HSE06+D3(BJ) predicts that Zr₂TiSnS₂Se₆ (P1) has a ΔEf of -1.2 eV per atom.
HSE06 hybrid DFT predicts that a (010)-oriented Ag₃Zn₃Ga₂ surface (C2/m) (5.1 Å thick film) has a calculated bandgap of 0.0 eV.